First-principles data

PBEsol+D3(BJ) gives Sn3Ge2Si [P3m1] an energy of formation of 0.07 eV per atom.

GGA-PBEsol gives N5TiW4 [P-6m2, no. 187] an energy of formation of -0.64 eV per atom.

revTPSS gives ordered MgSe0.5Te0.5 [I-42d, no. 122] (remark: doubtful: it includes the strain energy of another functional's geometry) an energy of formation of -1.10 eV per atom.

r2SCAN+D3(BJ)-ATM predicts that Pd5SnAs [P4/mmm] has an energy of formation of -0.50 eV per atom.

r²SCAN gives Hg2MgSe8Zn5 [P3m1, no. 156] an energy of formation of -0.75 eV per atom.

r2SCAN+SOC predicts that CdMg2Se2Te2Zn [Pmm2, no. 25] has an energy of formation of -0.94 eV per atom.

LDA predicts that MgPb2Se4Sn [C2/m, no. 12] has an energy of formation of -0.63 eV per atom.

r2SCAN+rVV10 gives CuIrTa [Imm2, no. 44] (remark: doubtful: it includes the strain energy of another functional's geometry) an energy of formation of -0.38 eV per atom.

r²SCAN predicts that Cd3S3SeSn [R3m, no. 160] has an energy of formation of -0.64 eV per atom.

MS-B86bl predicts that CaSr2Zn [P4mm, no. 99] has an energy of formation of -0.05 eV per atom.

HSE gives O4PtSr2 [Cmmm, no. 65] an energy of formation of -1.93 eV per atom.

r²SCAN gives Al3LiTi2 [Cmmm, no. 65] an energy of formation of -0.34 eV per atom.